O on an outer site of N in free-standing monolayer WSi2N4
functional: rev-vdW-DF2
remark: not checked against measurements
formation energy when neutral (from O2 gas and N2 gas): 0.56 eV

CH3CN adsorbed on Ni(111)
functional: r2SCAN+rVV10//rev-vdW-DF2
remark: the same calculation in rev-vdW-DF2 missed its lab check
surface binding energy of the adsorbate, E$_b$ (negative if bound): -1.79 eV
formation energy relative to CH$_4$(g), NH$_3$(g) and H$_2$(g): 2.05 eV

vitreous MgSiO$_3$, reaction Si-O + H2O → Si-OH + H-O of one molecule with one Si-O bond, one typical site, d(Si–O) = 1.61 Å, ∠Si–O–X = 82°, 99° and 113° to this bond, attacked Si coordination 4 O, leaving O coordination 1 Si + 3 Mg
functional: r2SCAN+rVV10
remark: this method missed its lab check on reaction energies; a learned potential made the glass; other bonds change too; the search is unsure in glasses with a metal; the attacked bond doesn't fully break
reaction energy relative to the gas-phase molecule and the pristine glass (negative = exothermic): 0.91 eV

wurtzite GaN (P63mc), Sb on N's site, charge +2, spin 1, about C1 symmetry, nucleus: Ga with 3 N at 1.89 to 1.92 Å and 1 Sb at 2.47 Å, 2.47 Å from the atom with the most spin
functional: r2SCAN on HSE06 geometries
remark: the ground state is unsure
e²qQ/h for ⁶⁹Ga: 41.6 MHz
integrated spin magnetization in the atom's Voronoi volume: 0.059 electrons

elementary step CuO(hfac)* → hfac* + CuO* over Cu(111), hfac: hexafluoroacetylacetonate
functional: RPBE//rev-vdW-DF2
remark: this method puts whole depositions too far uphill
reaction energy for separately adsorbed reactants and products: 1.13 eV

second transition state of F⁻ attack on the GeO$_2$ model cluster GeCl$_2$(OH)-OGeH$_3$ in aqueous solution (Ge–O cleavage pathway), 3 further explicit waters, etchant at 1 mol/L, associative path; at this point: Ge-O forms
functional: B3LYP-D4/C-PCM
Ge–O distance to the leaving group: 1.804 angstrom
imaginary frequency magnitude: 73 cm⁻¹
d(Ge–O) of the forming bond: 2.773 angstrom
∠(forming bond, bond to LG): 76 °

NiAl (Pm-3m), F trapped at a vacancy of Ni, F next to 2 Al, including the vacancy's formation, F taken from HF with release of H2, removed Ni referred to the pure element
functional: PBEsol on rescaled r2SCAN geometries
remark: not checked against measurements
heat of solution without zero-point correction: 2.08 eV
dissolution energy with r2SCAN zero-point correction: 2.01 eV

Al$_2$YGe$_2$ (P$\bar{3}$m1), geometry optimized at the r²SCAN level
functional: PBEsol
ρ₀λ product along a (constant mean free path approximation): 12.9 ×10⁻¹⁶ Ω m²
ρλ along the c axis at constant λ: 78.4 ×10⁻¹⁶ Ω m²
ρλ product (constant mean free path, from the direction-averaged conductivity): 17.9 ×10⁻¹⁶ Ω m²